Calculated properties

At the MACE-MPA-0 (machine-learned potential) level, tetragonal ordered NiWSi1.5Ge0.5 [P4mm, tetragonal] (remark: doubtful: the cell is unstable against strain in DFT) shows a Voigt–Reuss–Hill shear modulus of 29.62 GPa, a Young's modulus (Voigt–Reuss–Hill average) of 84.72 GPa, a C11 of 224.3 GPa, a C12 of 183.1 GPa, a C13 of 176.8 GPa and a C33 of 317.3 GPa.
According to EAM (force field), Ti5Co6Ni [Immm] (remark: doubtful: it relaxed to a cell whose proportions differ from the given one's by over 8%) has a Voigt–Reuss–Hill shear modulus of 41.10 GPa, a Young's modulus (Voigt–Reuss–Hill average) of 112.5 GPa, a Hill-averaged Poisson ratio of 0.368, a longitudinal sound velocity v_l (polycrystalline) of 5.468 km s⁻¹, a transverse elastic wave velocity in the polycrystal of 2.496 km s⁻¹ and a Debye temperature from elastic constants of 350.3 K.
At the MACE-MPA-0 (machine-learned potential) level, tetragonal Zr2MnIr2CuAl2 [P-4m2, tetragonal] shows a Voigt–Reuss–Hill shear modulus of 48.04 GPa, a Young's modulus (Voigt–Reuss–Hill average) of 130.4 GPa, a C11 of 241.8 GPa, a C12 of 79.66 GPa, a C13 of 134.7 GPa and a C33 of 189.7 GPa.
According to GGA-PBEsol, LaHfBiO6 [P312] has a Voigt–Reuss–Hill shear modulus of 48.57 GPa, a Young's modulus (Voigt–Reuss–Hill average) of 129.0 GPa, a C11 of 225.3 GPa, a C12 of 120.5 GPa and a C13 of 90.06 GPa.
According to PET-OMat-S (machine-learned potential), hexagonal NbCu2Al [P6_3/mmc, hexagonal] has a Voigt–Reuss–Hill shear modulus of 60.17 GPa, a Young's modulus (Voigt–Reuss–Hill average) of 158.9 GPa, a C11 of 222.0 GPa, a C12 of 124.6 GPa, a C13 of 93.82 GPa and a C33 of 259.3 GPa.
At the PET-OMat-S (machine-learned potential) level, orthorhombic Zr4TiVN6 [Amm2, orthorhombic] shows a Voigt–Reuss–Hill shear modulus of 119.6 GPa, a Young's modulus (Voigt–Reuss–Hill average) of 306.7 GPa, a Hill-averaged Poisson ratio of 0.283, a longitudinal sound velocity v_l (polycrystalline) of 7.623 km s⁻¹, a transverse elastic wave velocity in the polycrystal of 4.196 km s⁻¹ and a Debye temperature from elastic constants of 623.0 K.
At the GGA-PBEsol level, rhombohedral NiCo2TiO6 [R3, rhombohedral] shows a Voigt–Reuss–Hill shear modulus of 93.24 GPa, a Young's modulus (Voigt–Reuss–Hill average) of 248.4 GPa, a C11 of 373.1 GPa, a C12 of 187.6 GPa, a C13 of 193.6 GPa and a C33 of 325.2 GPa.
According to PET-OMat-S+D3(BJ) (machine-learned potential), rhombohedral magnesium scandium sulfide (MgSc2S4) [R-3m, rhombohedral] has a Voigt–Reuss–Hill shear modulus of 5.45 GPa, a Young's modulus (Voigt–Reuss–Hill average) of 15.53 GPa, a C11 of 71.83 GPa, a C12 of 41.39 GPa, a C13 of 41.88 GPa and a C33 of 33.41 GPa.
According to PET-OMat-S (machine-learned potential), Pt7Li3 [C2/m] has a Voigt–Reuss–Hill shear modulus of 63.65 GPa, a Young's modulus (Voigt–Reuss–Hill average) of 168.9 GPa, a Hill-averaged Poisson ratio of 0.327, a longitudinal sound velocity v_l (polycrystalline) of 3.948 km s⁻¹, a transverse elastic wave velocity in the polycrystal of 2.003 km s⁻¹ and a Debye temperature from elastic constants of 274.1 K.
According to PET-OMAD-S (machine-learned potential), La2Pd3CuAl4 [P-4m2] has a Voigt–Reuss–Hill shear modulus of 7.84 GPa, a Young's modulus (Voigt–Reuss–Hill average) of 22.90 GPa, a C11 of 114.5 GPa, a C12 of 82.56 GPa, a C13 of 83.10 GPa and a C33 of 124.1 GPa.
At the PET-OMat-S+D3(BJ) (machine-learned potential) level, Hg6TeS5 [P31m] shows a Voigt–Reuss–Hill shear modulus of 11.70 GPa, a Young's modulus (Voigt–Reuss–Hill average) of 32.64 GPa, a C11 of 68.56 GPa, a C12 of 44.71 GPa, a C13 of 38.77 GPa and a C33 of 82.57 GPa.
According to r2SCAN+D3(BJ), trigonal SnZnTe2 [P3m1, trigonal] has a Voigt–Reuss–Hill shear modulus of 12.91 GPa, a Young's modulus (Voigt–Reuss–Hill average) of 32.94 GPa, a C11 of 63.62 GPa, a C12 of 24.52 GPa and a C13 of 10.66 GPa.
According to PET-OMat-S+D3(BJ) (machine-learned potential), orthorhombic KTlCdSiS4 [I222, orthorhombic] has a Voigt–Reuss–Hill shear modulus of 13.25 GPa, a Young's modulus (Voigt–Reuss–Hill average) of 35.05 GPa, a Hill-averaged Poisson ratio of 0.323, a longitudinal sound velocity v_l (polycrystalline) of 3.361 km s⁻¹, a transverse elastic wave velocity in the polycrystal of 1.719 km s⁻¹ and a Debye temperature from elastic constants of 199.6 K.
According to MACE-MPA-0 (machine-learned potential), trigonal Ti2SiCrC4 [P3m1, trigonal] has a Voigt–Reuss–Hill shear modulus of 63.38 GPa, a Young's modulus (Voigt–Reuss–Hill average) of 167.4 GPa, a C11 of 261.0 GPa, a C12 of 125.4 GPa, a C13 of 96.49 GPa and a C33 of 244.3 GPa.
At the MACE-MPA-0 (machine-learned potential) level, orthorhombic Sc5AsSe4 [Immm, orthorhombic] shows a Voigt–Reuss–Hill shear modulus of 43.88 GPa, a Young's modulus (Voigt–Reuss–Hill average) of 109.3 GPa, a Hill-averaged Poisson ratio of 0.246, a longitudinal sound velocity v_l (polycrystalline) of 5.101 km s⁻¹, a transverse elastic wave velocity in the polycrystal of 2.961 km s⁻¹ and a Debye temperature from elastic constants of 357.9 K.
At the EAM (force field) level, Co3Ag2Cu2 [I4mm] shows a Voigt–Reuss–Hill shear modulus of 42.03 GPa, a Young's modulus (Voigt–Reuss–Hill average) of 114.1 GPa, a C11 of 197.9 GPa, a C12 of 77.99 GPa, a C13 of 121.5 GPa and a C33 of 158.2 GPa.
According to PET-MAD-S 1.6 (machine-learned potential), tetragonal RbLiZnS2 [I-4m2, tetragonal] has a Voigt–Reuss–Hill shear modulus of 20.54 GPa, a Young's modulus (Voigt–Reuss–Hill average) of 50.64 GPa, a C11 of 81.25 GPa, a C12 of 4.84 GPa, a C13 of 15.27 GPa and a C33 of 53.26 GPa.
According to PET-OMAD-S (machine-learned potential), monoclinic ZrNb4 [C2/m, monoclinic] has a Voigt–Reuss–Hill shear modulus of 17.83 GPa, a Young's modulus (Voigt–Reuss–Hill average) of 51.13 GPa, a Hill-averaged Poisson ratio of 0.434, a longitudinal sound velocity v_l (polycrystalline) of 4.255 km s⁻¹, a transverse elastic wave velocity in the polycrystal of 1.456 km s⁻¹ and a Debye temperature from elastic constants of 187.1 K.
According to r2SCAN meta-GGA, trigonal La2NOCl [P3m1, trigonal] (at the lattice parameters of Ac2NOCl) has a Voigt–Reuss–Hill shear modulus of 21.44 GPa, a Young's modulus (Voigt–Reuss–Hill average) of 53.10 GPa, a C11 of 81.02 GPa, a C12 of 30.75 GPa and a C13 of 10.90 GPa.
According to PET-OMAD-S (machine-learned potential), hexagonal RbBeP [P6_3/mmc, hexagonal] has a Voigt–Reuss–Hill shear modulus of 35.19 GPa, a Young's modulus (Voigt–Reuss–Hill average) of 82.61 GPa, a C11 of 120.3 GPa, a C12 of 17.36 GPa, a C13 of 9.72 GPa and a C33 of 76.22 GPa.
According to MACE-MPA-0 (machine-learned potential), TaRuN [P4/nmm] (remark: doubtful: it relaxed to a cell whose proportions differ from the given one's by over 8%) has a Voigt–Reuss–Hill shear modulus of 78.86 GPa, a Young's modulus (Voigt–Reuss–Hill average) of 214.6 GPa, a C11 of 479.3 GPa, a C12 of 247.8 GPa, a C13 of 175.7 GPa and a C33 of 277.9 GPa.
At the r2SCAN meta-GGA level, cubic Cs2NpCl6 [Fm-3m, cubic] (remark: doubtful) shows a Voigt–Reuss–Hill shear modulus of 5.51 GPa, a Young's modulus (Voigt–Reuss–Hill average) of 14.17 GPa, a C11 of 16.53 GPa, a C12 of 8.19 GPa, a C44 of 6.65 GPa and a Hill-averaged Poisson ratio of 0.285.
According to PET-OMAD-S (machine-learned potential), orthorhombic MgZrPd2 [Cmmm, orthorhombic] has a Voigt–Reuss–Hill shear modulus of 32.61 GPa, a Young's modulus (Voigt–Reuss–Hill average) of 87.93 GPa, a Hill-averaged Poisson ratio of 0.348, a longitudinal sound velocity v_l (polycrystalline) of 4.192 km s⁻¹, a transverse elastic wave velocity in the polycrystal of 2.024 km s⁻¹ and a Debye temperature from elastic constants of 262.8 K.
At the MACE-MPA-0+D3(BJ) (machine-learned potential) level, tetragonal Cu2MgGeTe4 [I-4, tetragonal] shows a Voigt–Reuss–Hill shear modulus of 12.65 GPa, a Young's modulus (Voigt–Reuss–Hill average) of 34.86 GPa, a C11 of 56.67 GPa, a C12 of 41.45 GPa, a C13 of 43.37 GPa and a C33 of 59.48 GPa.